DFT results

With ωB97M-V//ωB97X-D3(BJ), we obtain for the gas-phase dissociation AcOEt⁺ → CH3C(O)OCH2 + CH3⁺ (parent molecule: ethyl acetate) (remark: not checked against measurements; a structure keeps a stray imaginary mode) a dissociation energy at 0 K of 3.64 eV.

Calculations on a Ga atom (bonded to 4 O; 3.84 Å from the defect) at an O vacancy (charge 0; the missing O was bonded to 1 In, 1 Ga and 2 Zn; nearest metals Zn at 1.7 Å, Ga at 1.8 Å, Zn at 2.3 Å, In at 2.4 Å and Zn at 2.9 Å) in InGaZnO4 (amorphous, quench rate = 3 K/ps) with LAK on r²SCAN geometries (remark: such values missed their lab check; a learned potential made the glass) yield a quadrupole interaction constant C_Q of the ⁷¹Ga nucleus of -10.6 MHz.

Calculations on antipolar orthorhombic (Pbca) HfO2 with Al on 6.25% of the cation sites and compensating vacancies on 1.56% of the O sites (stress-free, one quasi-random Hf30Al2O63 cell) with r²SCAN+rVV10 yield a Bader charge of Al (average) of 2.60 e, a Bader charge of Hf (average) of 2.73 e and a Bader charge of O (average) of -1.38 e.

Calculations on the reaction Ru(tmm)(CO)3 → C7H5O3Ru* + H* (by C-H scission; Ru(tmm)(CO)3 = tricarbonyl(trimethylenemethane)ruthenium) at a full inhibitor layer of pyridine (bound by pyridine → C5H4N* + ½ H2; 4.7 per nm²) on clean W(110) surface (surface cell area 1.48 nm²) with r²SCAN+rVV10 (remark: not checked against measurements; the inhibitors move aside, over an unknown barrier; the top may be a constrained point on the way into the layer) yield a ΔE‡ relative to the separated reactants of 2.07 eV and a ΔE‡ shift of the TS level by the inhibitor (inhibited − uninhibited, best site on each) of 7.85 eV.

With PBEsol + Boltzmann transport with a constant mean free path, we obtain for WAl12 (#204) (at the r2SCAN equilibrium geometry) (remark: the same calculation in r2SCAN missed its lab check) a low-field ordinary Hall constant at 295 K (positive if hole-like) of -5.30 ×10⁻¹⁰ m³/C.

With transition-state theory on r²SCAN+rVV10, we obtain for the reaction Si-H + HBr → Si-Br + H2 of one molecule with one Si-H bond in a-SiN:H with 20 at.% H (Si44N62H26 model) (cleavage of one 1.48 Å bond chosen for a low-lying transition state, the Si under attack having one H neighbor at 1.48 Å and three N at 1.74, 1.75 and 1.78 Å, the leaving H bonded to 1 Si) (remark: not checked against measurements; the glass is a bond-switching model; may be several orders of magnitude too high; no tunnelling or back reaction) a base-10 logarithm of the unimolecular rate constant in s⁻¹ for reaction of the pre-reactive complex at 25 °C of -12.6 and a reaction rate per bond at 25 °C in equilibrium with a gas reservoir at 1 bar (log10 of the value in s⁻¹) of -12.6.

With ωB97M-V//ωB97X-D3(BJ), we obtain for anion dissociation (MnH(CO)4⁻ → Mn(CO)4⁻ + H, gas phase) (remark: not checked against measurements; far from the other functionals; the double hybrid and the other functionals disagree) a dissociation energy at 0 K of 2.89 eV.

Calculations on gaseous Al(NCO) (name: (isocyanato)aluminium) with ωB97M-V//ωB97X-D3(BJ) (remark: more diffuse functions might bind the anion more) yield an Al 3p character of the excess-electron orbital in the relaxed anion of 95 % and an RMS radius of the excess-electron orbital in the relaxed anion of 3.0 Å.

Calculations on the F-43m InAs host with silicon incorporated at 3.12% of the arsenic lattice positions (5.6×10²⁰ cm⁻³) (regular array of uncharged dopant atoms, r2SCAN+rVV10-optimized cell of the undoped host, spin-orbit effects omitted) with HSE06 on r²SCAN geometries (remark: this method missed its lab check) yield a calculated carrier-induced bandgap shift at matched hole density (undoped host, uniform neutralising background) of -0.008 eV, an increase in the optical gap ΔEg,opt (undoped host, equal hole density in jellium) of 0.382 eV, a hole optical effective mass (undoped host, same hole concentration, jellium background) of 0.449 m_0 and an unscreened Drude plasma frequency of the pure host with equivalent jellium-compensated hole doping of 1.31 eV.

With transition-state theory on RPBE//r²SCAN+rVV10, we obtain for the reaction Ga(CH3)3(g) → Ga(CH3)2* + CH3* (dissociative adsorption) at two atoms of one trimer (bare As and bare As) on clean GaAs(111)B-2×2 (1.66 nm² cell) (remark: r2SCAN+rVV10 missed its lab check on barriers) a lg(r/s⁻¹) per free surface site, gas → TS, 1 Torr, 400 °C of -11.5, a lg(r/s⁻¹) per free surface site, gas → TS, 1 Torr, 550 °C of -9.3 and a lg(r/s⁻¹) per free surface site, gas → TS, 1 Torr, 700 °C of -7.7.

With r²SCAN with HSE06 band edges, we obtain for Ge at the Hf position (GeHf) in hafnium orthosilicate (#141) (each chemical potential set to the energy per atom of the pure element) (remark: not checked against measurements) a formation energy for EF in the middle of the band gap of 9.04 eV and a favoured charge state with the Fermi energy at the middle of the band gap of 0.00 e.

Calculations on the gas-phase dissociative electron attachment e⁻ + AlMe(NHMe) → Al(NHMe) + CH3⁻ with ωB97M-V//ωB97X-D3(BJ) (remark: not checked against measurements) yield a thermodynamic threshold energy at 0 K of 1.51 eV.

Calculations on the gas-phase dissociative ionization e⁻ + SnF2(NH2)2 → SnF2(NH2) + NH2⁺ + 2 e⁻ with B2GP-PLYP-D3(BJ)//ωB97X-D3(BJ) (remark: not checked against measurements) yield a thermodynamic threshold energy at 0 K of 14.13 eV.

Calculations on CH2CH* dissociation into CH2* and CH* on the Co/Si-terminated CoSi(100) surface with r²SCAN+rVV10//rev-vdW-DF2 (remark: the same calculation in rev-vdW-DF2 missed its lab check; the slab's lower magnetic state isn't used) yield a barrier height from the adsorbed reactant to the transition state of 1.65 eV.

With r²SCAN+rVV10, we obtain for a gain peak (mostly the bend of NH bonded to two Si) in the infrared difference spectrum (after less before, reacting groups only, field normal to the surface, 20 cm-1 line width) of the step N-H* + Hf(NEtMe)4 → N-Hf(NEtMe)3* + HNEtMe on (0001)-oriented β-Si3N4 with 6.0 NH2 and 6.0 NH surface species per nm² (1.5 nm² surface cell) (remark: not checked against measurements; the product may have lower forms) an increase in infrared intensity per cell (equivalent single line of the same height) of 27 km/mol.

Calculations on the dissociation of gaseous SiF3(SH) into SiF3 and SH with CCSD(T)//ωB97X-D3(BJ) (remark: not checked against measurements) yield a bond strength (BDE, 0 K) of 4.15 eV.

With binary-encounter-Bethe (BEB) theory on Hartree-Fock orbitals with an ωB97M-V threshold, we obtain for gaseous SnCl3(NHMe) (name: trichloro(methylamido)tin) (remark: not checked against measurements) an ionization rate constant Kiz for Maxwellian electrons at Te = 2 eV of 2.7e-16 m³/s, an ionization rate constant Kiz for Maxwellian electrons at Te = 3 eV of 2.6e-15 m³/s, an ionization rate constant Kiz for Maxwellian electrons at Te = 5 eV of 2e-14 m³/s and an ionization rate constant Kiz for Maxwellian electrons at Te = 10 eV of 1.1e-13 m³/s.

Calculations on w-ZnO ((0001) film with εxx = εyy = -2% in the film plane, single domain) with r²SCAN+rVV10 (remark: not checked against measurements; may be wrong, to judge by measurements) yield an out-of-plane d33,f of a substrate-clamped film of 4.12 pm/V.

With PBE0-D3(BJ)//ωB97X-D3(BJ), we obtain for the gas-phase dissociative electron attachment e⁻ + SiMe2(NMe2)2 → SiMe2(NMe2)⁻ + NMe2 (remark: not checked against measurements) a thermodynamic threshold energy at 0 K of 3.18 eV.

Calculations on a C atom (bonded to 3 H and C) of intact adsorbed EtCOOH on bare Si(100), with buckled dimers (p(2×2)) (coverage 0.85 per nm²) with PBEsol ΔSCF on r²SCAN+rVV10 geometries (remark: not checked against measurements) yield a core-level C 1s binding-energy shift (relative to C bonded to 3 H and C in gaseous EtCOOH) of -1.37 eV.

Calculations on AlMe3 adsorbed on AlN(0001), with three F for every four top Al atoms (1.00 intact molecules per nm²) with r²SCAN+rVV10 (remark: not checked against measurements; the slab has an unscreened polarization field; counts from the monomer, though the vapour can be largely dimers; a bond of the surface opens) yield a ΔE_ads (negative means binding) of -3.49 eV.

With r²SCAN-D4/SMD//B3LYP-D4 with 12 explicit outer waters, we obtain for the acid dissociation [GaF(H2O)5]²⁺ ⇌ [GaF(OH)(H2O)4]⁺ + H⁺ in water (remark: the same calculation in ωB97M-V/SMD missed its lab check; the method's mean absolute error on like measurements is 2.6 log units) a negative base-10 logarithm of the acid dissociation constant at 25 °C of 2.1.

With PBE0-D3(BJ)//ωB97X-D3(BJ), we obtain for the homogeneous gas-phase reaction in which Si(CH3)3(N(CH3)2) exchanges a ligand with Si2H6 to yield SiH(CH3)2(N(CH3)2) and CH3SiH2SiH3 (remark: not checked against measurements) a reaction enthalpy ΔHr (298 K) of 6.8 kJ/mol.

Calculations on migration of the Cl interstitial in C-type yttria (path: the lowest for long-range travel, charge -1) with PBEsol (remark: a rival form or path lies close; not checked against measurements) yield a lowest eigenvalue of the saddle-point elastic dipole tensor relative to the orientation-averaged ground state (positive for lattice expansion) of -1.9 eV, a second-largest eigenvalue of the migration dipole tensor P_sad − ⟨Pgs⟩, ground state averaged over its orientations, positive sign for dilation of 1.1 eV and a largest principal value of the saddle-point elastic dipole tensor relative to the orientationally averaged ground-state dipole tensor (positive for lattice expansion) of 7.1 eV.

Calculations on aqueous [Ru(CH4N2O)(H2O)5]³⁺ (octahedral, doublet, ligand bound by 1 carbonyl O; ligand, in any protonation state: urea) with ωB97M-V/SMD//B3LYP-D4 with no outer waters yield an intrinsic atomic orbital partial charge on ruthenium of 1.43 e, an intrinsic atomic orbital charge on the urea ligand of 0.35 e, an average net charge per water ligand from IAO population analysis of 0.24 e, an IAO partial charge of the most positively charged hydrogen atom of 0.459 e and a spin density condensed to the ruthenium atom of 0.91.

With ωB97M-V/C-PCM//B3LYP-D4, we obtain for the aqueous cleavage of the Si-O bond of Si(OH)3-OAl(OH)3⁻ (a cluster model of a silicate of Al) by HF (1 M etchant, 3 more waters treated explicitly, associative channel, distinct from the lowest-lying path found) (remark: this method missed its lab check; the metal has fewer neighbors than in many solids, so may react far more easily than its film; the metal may hold too few waters; forms with a further bridge, which can be much lower, were left out) a maximum Gibbs energy rise from the reactants or any minimum to a later transition state at 25 °C of 70.9 kJ/mol.

Calculations on the dissociation step *Ru(CH3)F4 → *RuF4 + *CH3 on the (0001) facet of Ru with RPBE//rev-vdW-DF2 (remark: further bonds break past the saddle) yield a barrier height from the adsorbed reactant to the transition state of 0.36 eV.

Calculations on hafnium incorporated at one Si lattice site 4.4 Å beneath the Si-terminated (111) surface of TiSi2 (C54) (lattice constants ordered a < b < c) with rev-vdW-DF2 (remark: the clean surface is partly reconstructed) yield a height of the hafnium atom over the uppermost atoms of the pristine surface of -4.27 Å, a shift of Hf from its lattice site of 0.12 Å, a d_min(Hf–Si) of 2.62 Å, a d_min(Hf–Ti) of 2.71 Å, a QTAIM charge of Hf of 0.86 e and a maximum displacement of the host atoms of 0.27 Å.

With LC-ωPBE-D3(BJ)/SMD//B3LYP-D4, we obtain for the aqueous cleavage of the Si-O bond of Si(OH)3-OSiH3 (a cluster model of SiO2) by F⁻ (3 further explicit waters, etchant at 1 mol/L, associative path) (remark: this method missed its lab check) a Gibbs energy change ΔG for forming the prereaction complex from the separated reactants at 25 °C of 13.4 kJ/mol, a free energy of the Si–F bond-forming transition state TS1 relative to the isolated reactants at 25 °C of 44.3 kJ/mol, a relative Gibbs energy of the intermediate adduct (25 °C, separated reactants taken as zero) of 34.0 kJ/mol, a Gibbs free energy change ΔG on going from the separated reactants to the second TS (Si–O scission) at 25 °C of 68.0 kJ/mol and a G(product complex) − G(separated reactants) at 25 °C of 33.0 kJ/mol.

Calculations on interstitial P in Al3Sc (Pm-3m) (most stable site, P next to 5 Al and 4 Sc, host Al displaced off the lattice sites, P taken from P2 gas) with r²SCAN+rVV10 on rescaled r²SCAN geometries (remark: not checked against measurements) yield an E_sol (no ZPE) of 0.76 eV and a ZPE-corrected solution energy (ZPE from r2SCAN) of 0.79 eV.

Calculations on pseudomorphic Os on Mo(110) (1 monolayer) with r²SCAN+rVV10 yield a work function of 4.79 eV, a shortest distance between the first layer and substrate Mo atoms of 2.61 Å, an atoms-in-molecules (AIM) charge per atom of the first layer of -0.40 e, an unsigned Hirshfeld spin moment per atom in the outermost layer of 0.00 μB and a d-band center of the topmost atomic layer (EF = 0) of -1.39 eV.

With scalar-relativistic ωB97M-V, we obtain for an isolated pair of neutral Fe and I atoms (lowest electronic state found, head-on collision, by centre-of-mass energy) (remark: not checked against measurements) a closest-approach distance at 1000 eV of 0.621 Å and a closest-approach distance at 3000 eV of 0.446 Å.